First-principles data

## Cs2Hg3Se4 (Ibam)
an optimally tuned hybrid (PBE-based, with a spin-orbit correction) results
calculated optimally tuned hybrid-functional separation between the lowest direct gap and the fundamental gap: 0.00 eV

## CuAuI2 (Cccm)
r2SCAN+rVV10 results
static dielectric constant: 6